Formula; Space group; System; experimental value; Functional; Remark; Result
VMo; Fd-3m, no. 227; neutral Vac_V, 32-atom cell; -; r2SCAN; -; density of electronic states g(E) within roughly 0.4 eV on either side of the Fermi level 0.896 states/eV per atom
LiCa2TcH6; Fm-3m, no. 225; Mn_Tc, 1 in 4; -; r²SCAN+rVV10; -; "computed width of the largest electronic gap close to EF 1.892 eV; computed HOMO-LUMO energy gap ΔEHL 1.892 eV"
TiHf2C2N; P3m1, no. 156; -; -; r²SCAN-L; -; density of electronic states g(E) within roughly 0.4 eV on either side of the Fermi level 0.218 states/eV per atom
CaO2; C2/c; (010) surface, 7.1 Å film; -; TM; doubtful: it includes the strain energy of another functional's geometry; γ_surf 1.4 J m-2
V3Ru; Fm-3m, no. 225; -; -; PBEsol; -; "density of electronic states g(E) within roughly 0.2 eV on either side of the Fermi level 0.554 states/eV per atom; mean Fermi speed 4.963 10⁵ m/s"
HZn2BO4; P2_1, no. 4; neutral V_Zn (site 2 of 2), 32-atom cell; -; PBEsol; -; "total spin magnetic moment of the cell 2 μB; highest spin moment of any atom 0.232 μB"
bismuth indate (BiInO3); Pnma, no. 62; Si_Bi, 1 in 8; -; r2SCAN; -; "cell parameter a 6.057 Å; b-axis length 8.153 Å; cell length c 5.595 Å; mean dopant-site bond length (CN = 3) 1.644 Å; atomic volume change ΔΩ/Ω0 0.529 %"
ZnHg3S2Se2; C2, no. 5; -; -; PBEsol; -; enthalpy of formation -0.3 eV atom⁻¹
HgPo; P3121; Cd substituting for Hg, 3.7% Cd; -; HSE06; -; "cell parameter a 4.788 Å; cell length c 10.48 Å; mean dopant-site bond length (CN = 4) 2.983 Å; atomic volume change ΔΩ/Ω0 -0.157 %"
BaCuSeF; P4/nmm, no. 129; (100)-oriented surface, 8.3 Å film; BaCuSeF (P4/nmm): band gap = 3.0 eV (298 K, bulk, undoped); HISS+SOC; -; computed energy gap 2.9 eV
Si5Ge4Sn; C2, no. 5; Sb_Sn, 16.7% Sb; -; r2SCAN; -; "mean dopant-site bond length (CN = 4) 2.634 Å; atomic volume change ΔΩ/Ω0 -0.147 %"
ZrAuAl2; Cmcm; (100) surface, 10.2 Å film; -; PBEsol; -; electron work function 4.4 eV
GaAl2PSb2; Cm, no. 8; (010)-oriented surface, 4.2 Å film; -; HSE06; -; computed energy gap 2.2 eV
CsCl-type VRu; -; Pd_V, 6.25% Pd; -; r2SCAN; -; density of electronic states g(E) within roughly 0.4 eV on either side of the Fermi level 1.167 states/eV per atom
NbV4Fe5; P4/mmm, no. 123; (110)-oriented surface, 7.9 Å film; -; r2SCAN; doubtful; magnetic moment 0.3 Bohr magnetons per atom
Mg3N2; Ia-3; Ru substituting for Mg, 1 in 24; undoped Mg3N2 (anti-bixbyite, Ia-3): band gap = 2.8 eV; rev-vdW-DF2; doubtful; computed width of the largest electronic gap close to EF 1.114 eV
Pt2Ni3GeSi3; Amm2; -; -; r2SCAN; -; "D_calc 10.23 g/cm³; ⟨dNN⟩ 2.368 Å; cell parameter a 3.484 Å; b-axis length 10.79 Å; cell length c 6.242 Å; average distance from Pt to its 5 nearest neighbors 2.514 Å"
AgAl; C2/m, no. 12; (100)-oriented surface, 4.1 Å film; -; r2SCAN; -; "⟨dNN⟩ 2.779 Å; slab thickness d between the centres of the outermost atoms 2.157 Å; shortest interatomic contact 2.765 Å"
Li2BrI; Cm; -; -; PET-OMat-S+D3(BJ) (machine-learned potential); -; enthalpy of formation -1.6 eV atom⁻¹
InNbO3; R-3, no. 148; -; -; r2SCAN; -; computed direct band gap 1.184 eV
K4ZnSb2; R-3m, no. 166; (11-20)-oriented surface, 11.9 Å film; -; PBEsol; -; γ_surf 0.3 J m-2
LaAuAs; P3m1, no. 156; (11-20)-oriented surface, 8.8 Å film; -; PBEsol; -; "⟨dNN⟩ 2.754 Å; slab thickness d between the centres of the outermost atoms 7.153 Å; shortest interatomic contact 2.466 Å"
CrCo5Ga4; P4/mmm, no. 123; (101)-oriented surface, 8.3 Å film; -; optPBE-vdW; -; "density of electronic states g(E) within roughly 0.2 eV on either side of the Fermi level 0.805 states/eV per atom; DOS spin polarization near EF 21.43 %; highest spin moment of any atom 1.408 μB"
dilithium cyanamide (Li2CN2); I4/mmm, no. 139; (100)-oriented surface, 3.7 Å film; -; PBEsol; -; ionization potential (IP) 5.0 eV
Ta2CrFe; Fm-3m; -; -; optB86b-vdW; -; density of electronic states g(E) within roughly 0.4 eV on either side of the Fermi level 0.680 states/eV per atom
MgYSc2Zn4; R-3m, no. 166; (10-10)-oriented surface, 6.8 Å film; -; r2SCAN; -; "⟨dNN⟩ 2.787 Å; slab thickness d between the centres of the outermost atoms 5.583 Å; shortest interatomic contact 2.619 Å"
Cu3GeO4; -; (010) film, about 11 Å thick (on the ordered crystal's own axes), with Se for the outermost O; -; PBEsol; doubtful; density of electronic states g(E) within roughly 0.2 eV on either side of the Fermi level 0.348 states/eV per atom
La2Ag2SiSn; P3m1, no. 156; neutral V_Si, 24-atom cell, from the pure elements; -; LDA; doubtful: it includes the strain energy of another functional's geometry; defect formation enthalpy ΔHf 2.4 eV
TaMoN; P4/nmm, no. 129; -; -; r2SCAN; -; density of electronic states g(E) within roughly 0.4 eV on either side of the Fermi level 0.266 states/eV per atom
HfZrTiS6; Cm, no. 8; -; -; optB88-vdW; doubtful; electron band mass 0.72 m_0
YNi11Si; C2/m, no. 12; neutral Si_Ni (next to 8 Ni and 2 Si), 26-atom cell; -; PBEsol; doubtful; total spin magnetic moment of the cell 0.000 μB
germanium(IV) oxide (GeO2); Ama2, no. 40; P_O (site 2 of 3), 1 in 24; -; LDA; doubtful: it includes the strain energy of another functional's geometry; substitutional energy 4.6 eV